DFT results

formula  symmetry  case  functional  remark  surface energy [J/m2]
RbAgInCl₆ (100)  C2  10.4 Å film  r²SCAN  -  0.1
Ti2V2C3  C2/m  (010) surface, 4.5 Å film  PBEsol  -  3.6
CaCuAl (100)  I4/mmm  8.6 Å film  MS0  doubtful: it includes the strain energy of another functional's geometry  1.0
Fe₅Ga (110)  C2/m  10.4 Å film  HSE06  doubtful: it includes the strain energy of another functional's geometry  2.0